At the r2SCAN+U level, MgFeF6 (P-1) (remark: the magnetic order is undecided) shows a site magnetic moment (max.) of 3.32 μ_B, a volume magnetization μ$_{0M}$ of 0.00 T and an energy of the lowest non-ferromagnetic order relative to the ferromagnetic state of -1 meV per magnetic atom.
According to DFT (r2SCAN), Ti4TcSi2B (Ima2) has a shear elastic modulus of 125 GPa and a Young modulus of 306 GPa.